Simulation summary

Q: What does r2SCAN give for the (001) surface of Rh2ZnIn5 (P42/m) (7.1 Å film)?
A: The WF is 4.2 eV.